Calculated properties

| Formula | Space group | Case | Theory | Remark | Result |
|---|---|---|---|---|---|
| β-Si3N4(0001) with 6.0 NH2 and 6.0 NH per nm² | - | surface N atom (bonded to 2 Si, and to Al of the adsorbate; 1.4 Å below the adsorbate-free surface's top heavy atom) beside the adsorbed product of the step N-AlMe(OiPr)* + NH3 → N-Al(NH2)(OiPr)* + CH4 (earlier: AlMe2(OiPr) monomer binds at N-H and loses Me as CH4), coverage 0.67 per nm² | PBEsol ΔSCF on r2SCAN+rVV10 geometries | its lab check passed, but had no case like this; the product may have lower forms | N 1s core ionization energy (relative to the vacuum level of the surface with no adsorbate, calibrated using one experimental peak) 400.12 eV; ΔEB(N 1s) relative to the substrate line -0.43 eV |
| ZnPdY | Pnma, #62 | crystal structure from r2SCAN, cell edges b, a, c in order of increasing length | r2SCAN + spin-orbit coupling + Boltzmann transport with a constant mean free path | the same calculation in r2SCAN missed its lab check; so anisotropic that a polycrystal's value can lie far from the mean | Hall carrier density at 295 K from the absolute value of the average Hall coefficient 2.82 ×10²² cm⁻³; ratio of Hall mobility to mean free path (in nm) at 295 K 1.37 cm2/V·s |
| quartz (silicon(IV) oxide) | P3₂21, #154 | platinum at an interstitial site (Ptᵢ), charge +1, spin 1/2, about C2 symmetry, nucleus: O with 2 Si at 1.61 to 1.62 Å, 3.28 Å from the atom with the most spin, mean of 2 alike | PBEsol on HSE06 geometries | - | isotropic part of the ¹⁷O hyperfine tensor -1.10 MHz; A_dip(¹⁷O) (A∥ = A_iso + 2A_dip) -0.54 MHz; ¹⁷O quadrupolar coupling constant CQ -5.27 MHz; atomic spin population (Voronoi partitioning) 0.004 electrons |
| amorphous InGaZnO₄ quenched at 3 K/ps | - | 24 In atoms, undefected host, quenched structure no. 8 | DFT (r2SCAN) | not checked against measurements; a learned potential made the glass | initial-state In 1s core-electron binding energy (CEBE) relative to the mean of all In atoms, averaged across the 9 with bonds to 5 O 0.07 eV; initial-state In 1s core-electron binding energy (CEBE) relative to the mean of all In atoms, averaged across the 15 with bonds to 6 O -0.04 eV |
| hexagonal gallium mononitride | - | gallium-site sodium (Na_Ga), charge -1, spin 1/2, about Cs symmetry, nucleus: Ga with 4 N at 1.94 to 1.96 Å, 3.44 Å from the atom with the most spin, mean of 2 alike | hybrid DFT (HSE06) | the isotropic part lacks core polarization | ⁶⁹Ga isotropic hyperfine coupling -4.57 MHz; ⁶⁹Ga anisotropic hyperfine parameter b (A∥ = a + 2b) 0.43 MHz |
| otherwise clean Si(001)-2×1, with one Ga atom in the nearest like top site that isn't bonded to the site | - | reaction Cl* + H* → HCl(g) (recombinative desorption) at neighbouring atoms of two dimers in one row (Si-Cl and Si-H), 2.36 nm² cell | r2SCAN+rVV10 | - | ZPE contribution to the reaction energy, taken to the separated products -0.09 eV |
| neutral THF loss from gaseous TaCl₅(thf) upon electron attachment to give TaCl₅⁻ | - | thf: tetrahydrofuran | r2SCAN-D4//ωB97X-D3(BJ) | not checked against measurements | minimum energy thermochemically required for the reaction at 0 K -1.28 eV |
| Co(0001) (clean surface) | - | reaction Ru(tmm)(CO)3 → Ru(tmm)(CO)2* + CO* (Ru(tmm)(CO)3 = tricarbonyl(trimethylenemethane)ruthenium) at a full inhibitor layer of bis(dimethylamino)dimethylsilane (bound by SiMe2(NMe2)2 → SiC6H17N2* + ½ H2; 0.7 per nm²), surface cell area 1.47 nm² | rev-vdW-DF2//r2SCAN+rVV10 | not checked against measurements; from a constrained structure, not a true saddle | apparent barrier (transition state vs. separated reactants) -2.22 eV; transition-state destabilization by the inhibitor (positive if raised), inhibited minus uninhibited surface at their respective best sites 0.18 eV |
| amorphous HfO₂ slab (OH density 6.7 nm⁻²) after MoOCl₄ → MoOCl₃(ads) + Cl(ads) | - | reaction MoOCl3* + H2 → MoHCl3(OH)* (with further changes of bonds), surface cell area 1.19 nm² | optB88-vdW//r2SCAN+rVV10 | not checked against measurements; one patch of a glass that a learned potential made; other bonds change too; the precursor's own reaction is doubtful; the reference surface relaxed to a lower form | Ea from the adsorbed state 1.85 eV; apparent barrier (transition state vs. separated reactants) 1.81 eV; ΔE, separated reactants → adsorbed products, annealed surface 0.18 eV |
| a free-standing (001) film of 4 cation layers cut from antipolar orthorhombic (Pbca) ZrO2 | - | indexed on a 10.1 × 5.3 × 5.1 Å cell, bare | PBEsol on r2SCAN+rVV10 geometries | not checked against measurements; it may have no barrier to the lower form; only metastable | surface energy per unit area (mean of both faces) 1.7 J m-2; relative energy with the bulk monoclinic (P21/c) phase set to zero 728.3 meV per cation; unsigned vacuum potential jump ΔV_vac between opposite faces 0.00 eV |
| the aqueous cleavage of the Si-O bond of Si(CH3)(OH)2-OSiH3 (a cluster model of a low-k organosilicate) by H3PO4 | - | 3 further explicit waters, etchant at 1 mol/L, associative path | DLPNO-CCSD(T)/CBS//B3LYP-D4 plus ωB97M-V/SMD solvation | this method missed its lab check | G_rel of the reactant complex (RC) at 25 °C, with the infinitely separated reactants set to zero 29.6 kJ mol⁻¹; Gibbs energy of activation Δ‡G for TS1 measured from the isolated reactants (formation of the Si-O bond, 25 °C) 84.5 kJ mol⁻¹; relative Gibbs energy of the intermediate adduct (25 °C, separated reactants taken as zero) 79.9 kJ mol⁻¹; G(TS2) − G(separated reactants) for Si–O bond breaking with H transfer at 25 °C 96.3 kJ mol⁻¹; ΔGPC relative to isolated reactants (T = 25 °C) 29.8 kJ mol⁻¹ |
| reaction Ir(C2H4)2Cp(g) + 49/4 O2(g) → Ir(s) + 9 CO2(g) + 13/2 H2O(g) | - | - | CCSD(T) with measured sublimation enthalpies | - | ΔH(298 K) of reaction -55.60 eV |
| AlN(0001) with 75% NH₂ and 25% NH₃ on the top-layer Al sites | - | Si atom (in Cl3Si; bonded to 3 Cl, and to N of the surface) of reacted SiCl4 (split into Cl3H2NSi (with NH2 from the slab, with no bond to the surface) and Cl (on Al)), surface concentration Γ = 1.00 nm⁻² | r2SCAN+rVV10 | the slab has an unscreened polarization field; other products may be lower | shortest Si–Cl bond 2.03 Å; maximum bond distance r_max(Si–Cl) 2.06 Å; Si–N bond length to the surface 1.67 Å; height z (z = 0 at the top heavy atom of the adsorbate-free surface) 3.8 Å |
| substitutional Si at the Co site 0.7 Å below the surface of Si-terminated CoSi₂(111) | - | - | rev-vdW-DF2 | - | Si height above the topmost atoms of the clean surface -0.14 Å; Si displacement from the ideal lattice site 0.55 Å; distance of the silicon atom from the nearest neighboring silicon atom 2.40 Å; Bader charge of the silicon atom -0.36 e; maximal displacement magnitude among host atoms 0.26 Å |
| a regular Al-Sn bond near the interface of amorphous Al2O3 on SnO(001) | - | 0.7 Å into the SnO from interface 1, total charge 0, reaction: Al-Sn + H2 → Al-H + H-Sn | HSE06+D3(BJ) | one path at one site in one model; the reactants have a lower arrangement; not checked against measurements | ΔE‡ (forward) 2.69 eV; energy difference between final and initial states, E_f − Ei 2.37 eV |
| Ag | Fm-3m | Hf on Ag's site at the intrinsic stacking fault on (111) | r2SCAN (VASP) | not checked against measurements | ΔE_seg (site adjacent to the fault plane, nearest position, negative = segregation favored) 0.027 eV; E_seg at the most stable site near the fault, negative for binding 0.006 eV |
| gas-phase dissociative electron attachment e⁻ + BCl(NEt2) → BCl⁻ + NEt2 | - | - | r2SCAN-D4//ωB97X-D3(BJ) | not checked against measurements | minimum energy thermochemically required for the reaction at 0 K 3.62 eV |
| amorphous phase of In-Ga-Zn-O with 1:1:4 cation stoichiometry | - | O atom (bonded to 1 Ga and 2 Zn; 2.79 Å from the defect) at an O vacancy holding one H (charge -1; as H on metal; the missing O was bonded to 2 Ga and 1 Zn; nearest metals Ga at 1.8 Å, Zn at 1.9 Å, Ga at 2.7 Å, Ga at 3.1 Å and Ga at 3.4 Å) | DFT (r2SCAN) | not checked against measurements; a learned potential made the glass; it may ionize in a larger cell; metals trap two of the electrons, and in HSE06 such forms are almost never as stable as charge +1; without the cell's charged background, about 0.2 eV higher per unit of positive charge; with the core hole its sign may differ | initial-state O 1s core-level binding energy shift relative to the O average in the defect-free film -0.05 eV; O 1s binding energy shift in the initial-state approximation, relative to the same atom without the defect 0.22 eV |
| the gas-phase ion-pair formation e⁻ + HfBr(NMe2)3 → HfBr(NMe2)2⁺ + NMe2⁻ + e⁻ | - | - | PBE0-D3(BJ)//ωB97X-D3(BJ) | not checked against measurements | minimum energy thermochemically required for the reaction at 0 K 9.63 eV |
| monoclinic gallia | - | silver at an interstitial site (Agᵢ) | G0W0@r2SCAN + r2SCAN relaxation energies | a lower state may be missing; less sure for a partly filled d or f shell; an unsure finite-size correction; the host's gap may be too narrow; not converged with the cell's size; not checked against measurements | E(+3/+2) - E_VBM 0.76 eV |
| H₂O₂ + GeHF(GeH₃)₂ → H₂O + GeHF(GeH₃)(OGeH₃) (in water) | - | undissociated solutes at 1 mol L⁻¹ in pure water, no explicit solvent molecules | DLPNO-CCSD(T)/CBS//B3LYP-D4 plus ωB97M-V/SMD solvation | checked against only a few measurements | ΔG at 25 °C -373.9 kJ mol⁻¹ |
| pristine TiN(100) | - | reaction EtSH → SEt* + H* (by S-H scission, on the surface's metal atoms; EtSH = ethanethiol), surface cell area 1.16 nm² | r2SCAN+rVV10 | a structure isn't fully relaxed | dTS(S–H) of the bond cleaved in the reaction 1.77 Å; lower bound on the imaginary frequency of the transition state 1003 cm-1; zero-point correction to the TS energy referenced to the separated reactants -0.13 eV |
| gas-phase reaction MoO2Br2 + Si(OH)2(OSiH3)2 → MoO(OSi(OH)(OSiH3)2)(OH)Br2 | - | second reactant: a molecular model of a geminal silanol; surface modeled: silica | ωB97M-V//ωB97X-D3(BJ) | not checked against measurements | heat of reaction ΔH at 298 K -28.5 kJ mol⁻¹; Gibbs free energy of reaction at 100 °C and 1 bar 50.4 kJ mol⁻¹; Gibbs free energy of reaction at 200 °C and 1 bar 71.9 kJ mol⁻¹; Gibbs free energy of reaction at 300 °C and 1 bar 93.3 kJ mol⁻¹; Gibbs free energy of reaction at 400 °C and 1 bar 114.6 kJ mol⁻¹ |
| adatom-reconstructed clean Si(111)-2×2 | - | reaction AsH3(g) → AsH2* + H* (dissociative adsorption; AsH2 goes to the Si adatom and H to the Si rest atom) at an adatom and the nearest rest atom (bare Si and bare Si), 1.54 nm² supercell | rev-vdW-DF2//r2SCAN+rVV10 | not checked against measurements | E_ads of the unreacted molecule (negative = bound) -0.23 eV; product energy referenced to the separated reactants -1.89 eV |
| alpha-aluminium oxide | - | V_Al-mediated Ge_Al diffusion, path: the lowest for long-range travel within one plane, charge -2 | DFT (PBEsol) | not checked against measurements | E_mig 2.16 eV |
| reaction Pt(cyclo[CH2CH2CHCHCH2CHCHCH])(CH3)2* → Pt(CH3)2* + cyclo[CH2CH2CHCHCH2CHCHCH]* on Si-terminated PtSi(011) (axes b < a < c) | - | - | harmonic transition-state theory on rev-vdW-DF2 | this method missed its lab check on barriers; the saddle is mainly another motion than the bond's breaking | log10 kf(200 °C) in s⁻¹ 2.7; log10 kf(300 °C) in s⁻¹ 4.6; log10 kf(400 °C) in s⁻¹ 5.9 |
| two-atom system of uncharged Al and W in free space | - | lowest-energy state found, classical scattering from the repulsive branch, as a function of c.m. collision energy | scalar-relativistic MP2 | not checked against measurements | momentum-transport cross section for collisions at 100 eV 3.90 Å²; momentum-transport cross section for collisions at 300 eV 2.36 Å² |
| two-atom system of uncharged Y and Ag in free space | - | lowest-energy electronic solution found, vs. two non-interacting atoms | scalar-relativistic Hartree-Fock | not checked against measurements | interatomic potential at 0.3 Å 10861.6 eV; interatomic potential at 0.35 Å 7428.4 eV; interatomic potential at 0.4 Å 5223.3 eV; interatomic potential at 0.45 Å 3679.0 eV; interatomic potential at 0.5 Å 2672.6 eV; interatomic potential at 0.6 Å 1525.9 eV |
| bare Rh(111) slab | - | Cl atom (bonded to Al) of intact adsorbed AlMeCl2, surface concentration Γ = 1.01 nm⁻² | RPBE ΔSCF on r2SCAN+rVV10 geometries | not checked against measurements | core-level Cl 2p3/2 binding-energy shift (relative to Cl bonded to Al in gaseous AlMeCl2, after adding the adsorbate-free surface's work function) -2.49 eV |
| gas-phase reaction between MoOCl₄ and BH₃ yielding the addition product MoH(BH₂O)Cl₄ | - | - | ωB97M-V//ωB97X-D3(BJ) | not checked against measurements; one step's saddle wasn't found in DFT | enthalpy of the singlet transition state for step 1 of 2 relative to the separated reactants at 298 K 11.7 kJ mol⁻¹ |
| Cu(111) with one atom added on the surface | - | reaction Cu* + CH3COOH(g) → Cu(CH3COO)(g) + 0.5 H2(g) at the added Cu atom (originally bonded to 3 Cu), 1.37 nm² supercell | r2SCAN+rVV10 | not checked against measurements | energy change of the overall reaction per etched atom 2.24 eV |
| ZrNiAl | P-62m | r2SCAN structure | LAK + Boltzmann transport with a constant relaxation time | the same calculation in r2SCAN missed its lab check on Hall coefficients for a constant mean free path; so anisotropic that a polycrystal's value can lie far from the mean | weak-field ordinary Hall coefficient at 295 K with the magnetic field along the a axis -1.46 ×10⁻¹⁰ m³/C; weak-field ordinary Hall constant at 295 K for a c-axis field (positive if hole-like) 56.2 ×10⁻¹⁰ m³/C; ordinary Hall coefficient R0 in the weak-field limit at 295 K, averaged over directions (negative for electron-like carriers) 17.7 ×10⁻¹⁰ m³/C |